DFT results

the gas-phase ligand exchange InF3 + In(CH3)3 → In(CH3)F2 + In(CH3)2F; PW6B95-D3(BJ)//ωB97X-D3(BJ) (remark: not checked against measurements); 298 K reaction enthalpy -91.3 kJ/mol
a-GaZnO (Ga:Zn = 5:1), O atom (bonded to 3 Ga at 1.82 to 1.95 Å) (the lower in coupling of 2 such), no defects, quench #3; LAK on r2SCAN geometries (remark: such values missed their lab check; a learned potential made the glass); ¹⁷O QCC (C_Q) 5.23 MHz
the reaction SiH(CH3)3* → SiH(CH3)2* + CH3* on Ru(0001) precovered with 5.9 Cl per nm², 1.02 nm² cell; r2SCAN+rVV10//rev-vdW-DF2 (remark: the same calculation in rev-vdW-DF2 missed its lab check on clean surfaces' barriers; the barrier may be too high, as the path starts above the reactants' lowest state; only an estimate, as no saddle converged; the clean surface's value is doubtful); TS energy shift, covered minus clean surface, gas-referenced -0.25 eV
4H-CSi (space group #186), Ba$_{C}$, 4H, C(h) site, charge state +2, 2 unpaired electrons, free-carrier scattering neglected, defect concentration 1×10²⁰ cm⁻³, directionally averaged; r2SCAN + T-matrix and Boltzmann transport (remark: this method missed its lab check on dopants that give free carriers; the defect's scattering is probably a little low; leaves out scattering by the defect's spin or reorientation); lattice thermal conductivity κ$_L$ at 200 K 177 W/m·K; lattice thermal conductivity κ$_L$ at 400 K 106 W/m·K; lattice thermal conductivity κ$_L$ at 600 K 79.6 W/m·K
aminated monoclinic HfO2(001), with 3.8 bridging NH2 and 3.8 bridging OH per nm², surface O atom (bonded to 2 Hf; accepting an H bond from N; 0.9 Å below the adsorbate-free surface's top heavy atom) beside reacted Hf(NMe2)4 (turned into C8H25HfN4 (with H from the slab, on N and O)), coverage 0.95 per nm²; PBEsol ΔSCF on r2SCAN+rVV10 geometries (remark: its lab check passed, but had no case like this; the surface is metastable, as it has a lower form; other products may be lower); O 1s core ionization energy (relative to the vacuum level of the surface with no adsorbate, calibrated using one experimental peak) 534.01 eV; O 1s chemical shift referenced to the substrate's own O 1s line -0.80 eV
S_O near the amorphous Al$_2$O$_3$/MoS$_2$ monolayer heterointerface, 3.6 Å from interface 1 in a-Al$_2$O$_3$, coordinated by 3 Al; TASK (remark: one site in one model; includes a wider rearrangement of the stack; not converged with the cell's size; the same calculation in HSE06 missed its lab check); disproportionation energy U_eff for 2 D^q → D^(q+1) + D^(q−1), q = +1 -0.52 eV
MgAl2O4 spinel (space group Fd-3m), Ti on Mg's site; DD-RSH-CAM (remark: less sure for a partly filled d or f shell; the host's gap may be too wide; this method missed its lab check); ε(2+/1+) − E$_v$ 4.54 eV; E$_c$ − ε(2+/1+) 4.70 eV; ε(1+/0) − E$_v$ 6.47 eV; E$_c$ − ε(1+/0) 2.76 eV
gas-phase dissociation BCpMe2⁻ → BMe2 + Cp⁻; ωB97M-V//ωB97X-D3(BJ) (remark: not checked against measurements); 0 K dissociation energy 1.95 eV